Simulation summary

crystal	symmetry	system	method	remark	result
NaBa₄Sb₃O₁₂	#229	small electron polaron	DFT (r2SCAN)	no self-trapped carrier was found	EST 0.00 eV
La₂SiO₅ (lanthanum oxyorthosilicate)	#15	hole self-trapping	DFT (r2SCAN)	-	EST 0.63 eV; height of the level above the top of the valence band 1.90 eV; lattice deformation energy 1.27 eV; hopping energy barrier E_hop 0.30 eV
MgCdSi2As4	I-4	self-trapped hole	DFT (r2SCAN)	no self-trapped carrier was found	EST 0.00 eV
rhombohedral Ba₂BiSbO₆	-	small electron polaron	DFT (r2SCAN)	no self-trapped carrier was found	EST 0.00 eV
LaAuO	P4/nmm	self-trapped electron	DFT (r2SCAN)	The perfect crystal gains by a distortion that a defect or a carrier set off in another calculation, so it is probably unstable at 0 K, and these numbers are for the undistorted form; no self-trapped carrier was found	EST 0.00 eV
AgZn₂AlSe₄	#121	hole self-trapping	DFT (r2SCAN)	no self-trapped carrier was found	EST 0.00 eV
ZnIn₂Te₃Se	#1	small electron polaron	r2SCAN+rVV10	no self-trapped carrier was found	EST 0.00 eV
Ba(PF₆)F	#2	small electron polaron	DFT (r2SCAN)	-	EST 2.58 eV; energy level below the conduction band minimum 6.61 eV; lattice deformation energy 4.03 eV; hopping energy barrier E_hop 1.93 eV
CuAlSnSe₄	#82	small electron polaron	r2SCAN+rVV10	no self-trapped carrier was found	EST 0.00 eV
CaGa₄O₇	#15	small electron polaron	DFT (r2SCAN)	no self-trapped carrier was found	EST 0.00 eV
Sr4BiI5	C2/m	self-trapped electron	r2SCAN+rVV10	no self-trapped carrier was found	EST 0.00 eV
Be₅Te₃Se₂	#119	small electron polaron	DFT (r2SCAN)	no self-trapped carrier was found	EST 0.00 eV
WS₂ (tungsten disulfide)	#187	small electron polaron	r2SCAN+rVV10	no self-trapped carrier was found	EST 0.00 eV
Sr₂TaN₃	#36	small electron polaron	DFT (r2SCAN)	no self-trapped carrier was found	EST 0.00 eV
β-germanium disulfide	#14	hole self-trapping	r2SCAN+rVV10	-	EST 0.05 eV; height of the level above the top of the valence band 0.39 eV; lattice deformation energy 0.34 eV
BaLu₂O₄	#62	small electron polaron	DFT (r2SCAN)	no self-trapped carrier was found	EST 0.00 eV